DFT results

bare Cu(111), surface Cu atom (bonded to 9 Cu, and to P of the adsorbate; 0.1 Å above the adsorbate-free surface's top heavy atom) beside intact adsorbed PF3, coverage 1.14 per nm² / r2SCAN ΔSCF on r2SCAN+rVV10 geometries (remark: its lab check passed, but had no case like this) / core-level Cu 2p3/2 binding energy (from the Fermi level, calibrated to one measured line): 933.44 eV / core-level Cu 2p3/2 binding-energy shift (relative to the substrate's own line): 0.64 eV / initial-state part of the Cu 2p3/2 shift (relative to the substrate's own line): 0.91 eV / final-state (screening) part of the Cu 2p3/2 shift (relative to the substrate's own line): -0.27 eV